At the DFT (r2SCAN) level, rhombohedral scandium nickel boride Sc₃Ni₇B₂ [R3̄m] shows a R at λ = 450 nm of 50 %, a R at λ = 550 nm of 60 %, a R at λ = 633 nm of 60 % and a R at λ = 650 nm of 59 %.
According to DFT (r2SCAN), orthorhombic intermetallic ScCu₅In₇ [Imm2] has a spectral width of the indefinite-permittivity range of 0.00 eV and a ⟨ε2^inter⟩ (800–2500 nm) of 45.
According to DFT (r2SCAN), hexagonal intermetallic TiAgSn [P6₃/mmc] has an average Bader volume of Ti of 13.3 Å^3, an average Bader volume of Ag of 20.2 Å^3 and an average Bader volume of Sn of 23.6 Å^3.
At the r2SCAN+rVV10 level, orthorhombic intermetallic IrIn₆Bi₂ [Amm2] shows a mean atomic volume of 25.4 A^3/atom.
At the r2SCAN+rVV10 level, monoclinic Na₂Po₅ [C2/m] shows a D(EF) of 0.42 per eV per atom.
According to DFT (r2SCAN), orthorhombic intermetallic Ni₁₃Ir₃ [Amm2] has a DOS(EF) (with SOC) of 1.21 per eV per atom and an atomization energy per atom with SOC of 4.89 eV per atom.
At the r2SCAN+rVV10 level, monoclinic SnMnCu₂TeSe₃ [Cm] shows an electron DOS effective mass of 0.098 m_e, a Nc at 300 K of 7.6e+17 cm⁻³, a separation between the lowest conduction band and the next one of the same spin of 1.13 eV, an effective mass of holes of 0.85 m_e, a hole DOS mass mdh of 1.4 m_e and a valence band effective density of states Nv at 300 K of 4e+19 cm⁻³.
At the DFT (r2SCAN) level, orthorhombic intermetallic Ca₂Ag₅Zn₄ [Immm] shows a principal EFG component Vzz at the Ca site of 1.89 ×10²¹ V/m², a η of the EFG at Ca of 0.36, a magnitude of the Ca quadrupole coupling constant of 1.87 MHz, a highest pure quadrupole resonance frequency of calcium of 0.394 MHz, a principal EFG component Vzz at the Zn site of -4.07 ×10²¹ V/m² and a η of the EFG at Zn of 0.10.
According to DFT (r2SCAN), tetragonal intermetallic Nb₂MoCo [P4/mmm] has a R at λ = 450 nm of 60 %, a R at λ = 550 nm of 63 %, a R at λ = 633 nm of 64 % and a R at λ = 650 nm of 64 %.
According to hybrid DFT (HSE06), cubic actinium gallium oxide AcGaO₃ [Pm3̄m] has a calculated minimum direct band gap of 5.04 eV, a calculated fundamental gap including spin–orbit effects of 4.88 eV and a calculated minimum vertical band gap in the presence of SOC of 4.88 eV.
At the DFT (r2SCAN) level, trigonal Ti₄CNS₂ [P3̄m1] shows a formation enthalpy of -1.59 eV per atom.
According to DFT (r2SCAN), monoclinic strontium magnesium phosphide Sr₂Mg₂P₃ [C2/m] has a C11 of 115 GPa, a C12 of 25.1 GPa, a C13 of 23.4 GPa, a C22 of 113 GPa, a C23 of 32.1 GPa and a C33 of 106 GPa.
According to DFT (r2SCAN), Ti2Ta3Si4 [P21/c] has an unscreened free-carrier plasma energy ħω_p of 3.13 eV, a lowest bare plasma energy over all polarisations of 2.98 eV, a lowest plasmon energy of 19.89 eV, an αs (opaque sample) of 44 %, a luminous transmittance T_lum for a 10 nm thin film of 25 % and a spectral width of the indefinite-permittivity range of 0.00 eV.
At the DFT (r2SCAN) level, monoclinic intermetallic Ti₄Ta₄W₃ [C2/m] shows a N_3d(EF) of Ti in states/(eV·Ti atom) of 1.06, a N_5d(EF) of Ta in states/(eV·Ta atom) of 0.69 and a N_5d(EF) of W in states/(eV·W atom) of 0.38.
According to DFT (r2SCAN), tetragonal intermetallic RhPt₆Zn [P4/mmm] has a closest Pt–Pt contact distance of 2.76 Å, a shortest Pt–Zn bond length of 2.76 Å and a shortest Rh–Pt bond length of 2.76 Å.
According to DFT (r2SCAN), La2Rh3AlSi4 [P-4m2] (remark: metallic, and in good metals electrons carry most of the heat) has a ratio of bulk to shear moduli (K/G) of 2.81, a vl of 5.48 km s⁻¹, a shear sound velocity of 2.69 km s⁻¹, a vm of 3.02 km s⁻¹, a ΘD of 344 K and a theoretical minimum κL of 0.88 W/(m·K).
According to r2SCAN+rVV10 shifted to the HSE06 gap, kurnakovite (MgB₃O₃(OH)₅·5H₂O) has a refractive index in the long-wavelength limit of 1.51, a high-frequency dielectric constant ε∞ of 2.28, a refractive index at 589 nm of 1.52, a zero-frequency electronic birefringence Δn(0) of 0.029, a birefringence Δn at 589 nm of 0.030 and an Abbe number of 93. In the lab, MgB3O3(OH)5·5H2O (P-1) shows a refractive index of 1.51 (kurnakovite, at 589 nm, single listed value) and a size of the birefringence of 0.03 (kurnakovite, single crystal, at 589 nm).
According to DFT (r2SCAN), tetragonal calcium copper germanide CaCu₂Ge₂ [P4/nmm] has a color coordinate L* of 80, a CIELAB a* of 4, a CIE b* of 28 and a CIELAB chroma C* of 29.
At the DFT (r2SCAN) level, trigonal barium copper zinc phosphide Ba₃Cu₂Zn₂P₄ [P3̄m1] shows an imaginary part of the interband dielectric function at 3 eV of 9.5 and an imaginary part of the interband dielectric function at 5 eV of 10.
At the DFT (r2SCAN) level, Fe8RhS8 [Fmmm] shows a mean atomic volume of 16.5 A^3/atom.
At the DFT (r2SCAN) level, tetragonal intermetallic Mg₃HfPd₄ [P4/mmm] shows a C11 of 119 GPa, a C12 of 85.0 GPa, a C13 of 97.3 GPa, a C33 of 130 GPa, a C44 of 51.6 GPa and a C66 of 62.8 GPa.
At the DFT (r2SCAN) level, tetragonal yttrium rhodium sulfide Y₅RhS₄ [I4/mmm] shows a modulus of elasticity in shear of 48.7 GPa, a Young's modulus of elasticity of 124 GPa, a Poisson's ratio ν of 0.27, a crystallographic density Dx of 5.19 g cm⁻³, a bulk modulus B of 91.1 GPa and a universal anisotropy index A^U of 0.95.
At the hybrid DFT (HSE06) level, KSrBP2O8 [Cc] shows a calculated Eg of 7.25 eV.
At the r2SCAN+rVV10 level, triclinic C₁₂H₈CdN₂O₃S₂ [P1̄] shows a number of electrons in occupied 2p states per N atom of 3.6, an occupied N 2p band center relative to the valence band maximum of -4.52 eV, a number of electrons in occupied 1s states per H atom of 0.7, an occupied H 1s band center relative to the valence band maximum of -6.08 eV, a number of electrons in occupied 4d states per Cd atom of 10 and an occupied Cd 4d band center relative to the valence band maximum of -6.81 eV.